Computed values

niobium disulphide (NbS₂) in R3m (constrained to the NbSe₂ lattice) was studied in LDA, where its D(E) averaged from about 0.2 eV below to about 0.2 eV above EF equals 1.026 states/eV per atom and its ⟨vF⟩ equals 2.087 10⁵ m/s. titanium tantalum copper germanide (TiTaCu₂Ge₄) in P4mm was studied in GGA-PBEsol, where its c33 equals 222.2 GPa, its c44 equals 103.3 GPa, its Poisson's ratio νH in the Hill approximation equals 0.246, its polycrystalline longitudinal sound velocity equals 5.418 km/s, its transverse elastic wave velocity in the polycrystal equals 3.146 km/s and its Debye temperature ΘD from the average sound velocity equals 424.6 K.